DFT results

Formula, Method, Shortest nearest-neighbour distance across the interface [Å], Interface dipole [eV]
film of cubic ScB12 (110) on tetragonal InGaAs2 (100) [zincblende (110)], r2SCAN+rVV10, 2.03, 0.950
film of 3C-Ag (100) on monoclinic Ga2Se3 (010), r2SCAN+rVV10, 2.53, -0.519